Calculated properties

At the transition-state theory on r2SCAN+rVV10 (no better than guessing on published processes) level, the initial uptake of tricarbonyl(trimethylenemethane)ruthenium after the inhibitor ethanol (100 Pa; a layer with a one-molecule gap in each cell wherever it stays) on bare TiN(100) versus amorphous SiO₂ with 4.1 OH per nm² (P_prec = 10 Pa) (remark: this method missed its lab check on sticking probabilities; first steps on ideal surfaces, not a film's selectivity; one patch of a glass that a learned potential made; the limits are for a further step that takes 1 s or no time; the reference surface relaxed to a lower form; the slab has a lower form; this approach missed its lab check on selectivity; uptake on TiN(100) may be too low) shows a lower limit of log10 of the uptake rate on TiN(100) over that on SiO2 (150 °C) of -19.6, a lower limit of log10 of the uptake rate on TiN(100) over that on SiO2 (250 °C) of -18.1, a lower limit of log10 of the uptake rate on TiN(100) over that on SiO2 (350 °C) of -17.1, a upper limit of log10 of the uptake rate on TiN(100) over that on SiO2 (150 °C) of -10.5, a upper limit of log10 of the uptake rate on TiN(100) over that on SiO2 (250 °C) of -7.2 and a upper limit of log10 of the uptake rate on TiN(100) over that on SiO2 (350 °C) of -4.1.